According to DFT (r2SCAN), the (1 1 1) surface plane of WRu2Zn (Fm-3m, cubic) has a surface energy of 3.1 J/m2.
According to DFT (r2SCAN), the (1 1 2) surface plane of Zr2CuSi2 (C2/m, monoclinic) has a surface energy of 1.9 J/m2.
At the DFT-PBEsol level, the (3 2 1) surface plane of T1-pentamolybdenum trisilicide shows a surface energy of 2.8 J/m2.
At the DFT (r2SCAN) level, the (101) surface of TiRh2Sn2 (Pmmn) shows a surface energy of 1.3 J/m2.
According to DFT (r2SCAN), the (11-20) surface of YInSe3 (R3m) has a surface energy of 0.6 J/m2.
At the DFT (r2SCAN) level, the (102) surface of Pd5PbSb (P4/mmm) shows a surface energy of 1.1 J/m2.
At the DFT (r2SCAN) level, the (0 0 1) surface plane of Mg5Au4Ge (P4/mmm, tetragonal) shows a surface energy of 0.8 J/m2.
At the r2SCAN+rVV10 level, the (001) surface of Cu2ZnSiTeS3 (Cm) (remark: may be polar) shows a surface energy of 1.1 J/m2.
At the DFT (r2SCAN) level, the (001) surface of Na2PO3 (C2/m) shows a surface energy of 0.4 J/m2.
According to DFT (r2SCAN), the (10-17) surface plane of CaTi(BO3)2 (R-3, rhombohedral) has a surface energy of 0.9 J/m2.
At the DFT (r2SCAN) level, the (10-12) surface plane of Sc3Zr2Sb3 (P63/mcm, hexagonal) shows a surface energy of 1.2 J/m2.
According to DFT (r2SCAN), the (0001) surface plane of Sr3Ag2 (R-3, rhombohedral) has a surface energy of 0.5 J/m2.
At the DFT (r2SCAN) level, the (10-12) surface plane of BaGe3SiO9 (P-6c2, hexagonal) shows a surface energy of 1.0 J/m2.
At the DFT (r2SCAN) level, the (111) surface of Pt2Sn (I4/mmm) shows a surface energy of 1.2 J/m2.
At the DFT (r2SCAN) level, the (0 1 1) surface plane of Ag8Zn3Sc4ZrF28 (P1, triclinic) shows a surface energy of 0.4 J/m2.
At the DFT (r2SCAN) level, the (001) surface of ZrFeCo (Imma) shows a surface energy of 2.4 J/m2.
According to DFT (r2SCAN), the (20-21) surface plane of NaPd6As4 (P-6m2, hexagonal) has a surface energy of 0.7 J/m2.
At the DFT (r2SCAN) level, the (1 0 4) surface plane of Mn4Fe3Al (P4mm, tetragonal) shows a surface energy of 1.9 J/m2.
At the DFT (r2SCAN) level, the (1 1 1) surface plane of Pb16MnZr15O48 (P1, triclinic) (remark: may be polar) shows a surface energy of 1.0 J/m2.
At the r2SCAN+U level, the (010) surface of Ni2V2O7 (P21/c) shows a surface energy of 0.7 J/m2.
At the DFT (r2SCAN) level, the (10-10) surface plane of 4H-barium rhodate (P63/mmc, hexagonal) shows a surface energy of 0.9 J/m2.
According to DFT (r2SCAN), the (3 1 2) surface plane of CaPt4Ga2 (I4/mmm, tetragonal) has a surface energy of 0.8 J/m2.
At the DFT (r2SCAN) level, the (1 0 0) surface plane of CaAl2Si6O16 (P1, triclinic) (remark: may be polar) shows a surface energy of 1.5 J/m2.
At the DFT (r2SCAN) level, the (0 0 1) surface plane of Sc7Ir2S2 (Imm2, orthorhombic) shows a surface energy of 1.1 J/m2.
At the DFT (r2SCAN) level, the (1 1 0) surface plane of Zr7Pd3 (P4/mmm, tetragonal) shows a surface energy of 1.8 J/m2.
According to DFT (r2SCAN), the (1 1 1) surface plane of Cu2CdGeTeS3 (Cm, monoclinic) has a surface energy of 0.4 J/m2.
According to DFT (r2SCAN), the (101) surface of BaSr3Hf4O12 (Pm) has a surface energy of 1.3 J/m2.
According to DFT (r2SCAN), the (1 0 -4) surface plane of Ca3Al2TiSi3O13F2 (P-1, triclinic) has a surface energy of 0.9 J/m2.
At the r2SCAN+rVV10 level, the (10-14) surface plane of SrGaSn (P63/mmc, hexagonal) shows a surface energy of 0.7 J/m2.
At the DFT (r2SCAN) level, the (01-12) surface of Zr2Be2In (P-3m1) (remark: perhaps lowered by a distortion) shows a surface energy of 0.2 J/m2.
At the DFT-PBEsol level, the (310) surface of LiTb16P15 (Im-3m) shows a surface energy of 1.1 J/m2.
According to r2SCAN+U+rVV10, the (1 0 -1) surface plane of O'3-sodium nickel oxide has a surface energy of 0.7 J/m2.